{"formula": "TaO2F", "sg": "Imma", "xc": "HISS", "theoretical lowest direct bandgap [eV]": 4.950, "measured": "TaO2F (Pm-3m): optical gap = 4.1 eV (powder, diffuse reflectance)"}
{"formula": "Ti3InGa2", "sg": "#123", "xc": "r2SCAN", "ΔEf [eV per atom]": -0.44}